First-principles data

Sn2GeSeTe2 (P3m1, #156), point defect V_Ge^{×}, supercell size: 24 atoms, reference: pure elements; DFT (PBEsol); formation energy E_f 0.35 eV